Computed values

We ran HSE06 on monoclinic ScOF (space group P21/c, No. 14) and found that its net spin moment is 0.0 μB/atom.

We ran Boltzmann equation in r2SCAN+U on rhombohedral Ba3Mn2O8 (space group R-3m, No. 166) and found that its wave-like tunneling fraction of the lattice thermal conductivity at 300 K from the Boltzmann transport equation with r2SCAN+U is 32.00 % and its average phonon linewidth-to-frequency ratio at 300 K from the Boltzmann transport equation with r2SCAN+U is 7.20 %.